triclinic Sr4Ca4Ti3Ge5O24 (P1, triclinic), (100) surface plane by DFT-r2SCAN → surface energy 1.22 J/m2
tetragonal copper(I) vanadate (Cu3VO4) (I-42m, tetragonal), (110) surface plane by r²SCAN+U+rVV10 (remark: may be polar) → surface energy 1.10 J/m2
Ge6AsTe6Br3 (R3m), (10-14) surface by r²SCAN+rVV10 (remark: may be polar) → surface energy 0.24 J/m2
monoclinic niobium(III) oxide (Nb2O3) (C2/c, monoclinic), (110) surface plane by DFT-r2SCAN → surface energy 1.28 J/m2
BaTiS3 (Cc), (130) surface by DFT-r2SCAN → surface energy 0.43 J/m2
monoclinic YTh4CoPd14 (C2/m, monoclinic), (100) surface plane by DFT-r2SCAN → surface energy 1.50 J/m2
hexagonal FeNi6B3 (P63mc, hexagonal), (0001) surface plane by DFT-PBEsol → surface energy 2.60 J/m2
tetragonal Be2ZnP2 (P-4m2, tetragonal), (100) surface plane by DFT-r2SCAN → surface energy 0.60 J/m2